1. adsorbate-free Mo(110), surface Mo atom (bonded to 10 Mo, and to 2 C of the adsorbate; level with the adsorbate-free surface's top heavy atom; one of 3 alike) beside intact adsorbed Ru(acac)3, adsorbate coverage of 0.65 per nm²: PBEsol ΔSCF on r2SCAN+rVV10 geometries (remark: its lab check passed, but had no case like this; partly dissociated, with a bond stretched by over 18%; at best metastable, as a reacted form is lower) BE(Mo 3d5/2) relative to the Fermi edge with single-line experimental calibration 227.66 eV, Mo 3d5/2 binding energy shift relative to the substrate peak -0.24 eV